MnCaO2 (R-3m, #166), element: Mn; PBEsol+U+V (U and V by linear response); maximum atomic moment m_max within PBEsol+U+V: 4.31 μB
IrBiLaO6 (P21, #4); r²SCAN; crystal density: 8.03 g/cm^3; signed distance to the hull of all other phases (positive above): 18 meV atom⁻¹; cohesive energy: 5.13 eV/atom
SnCo4Zr3 (Im-3m, #229); r²SCAN; maximum local magnetic moment: 1.39 μB; J_s: 0.37 T; magnitude of the spin polarization at the Fermi level: 77 %; ferromagnetic stabilization energy relative to the lowest competing magnetic order: 88 meV per magnetic atom
Gd3Rb2AsS4 (P63/mmc, #194); PBE; calculated band-gap energy: 0.54 eV
BiAgTeI2 (P3m1, #156); r²SCAN+D4; net magnetization: 0.00 μ_B/atom
LiCoPO4 (Pna21), element: Li; r²SCAN+U; avg. E_bind per Li atom: 4.66 eV; V_avg for 100% Li extraction: 4.66 V; (V_filled − V_empty)/V_empty for Li insertion: -5.2 %; decomposition energy after full lithium extraction (negative if stable): 68 meV atom⁻¹; V_avg for complete Li removal: 4.66 V
TiK2S3 (Cmcm, #63); r²SCAN; crystal density: 2.32 g/cm^3; cohesive energy: 4.14 eV/atom
CoYLiH5 (P4/nmm, #129); HSE06; calculated E_g (direct): 1.13 eV